DFT results

We ran LDA on BiAuSbAs₅P₈ [Pnma, no. 62] and found that its net magnetization is 0.00 μB per atom.

When BeV₂BP [P6̄m2, no. 187] is calculated with r²SCAN, the net magnetization is 0.00 μB per atom.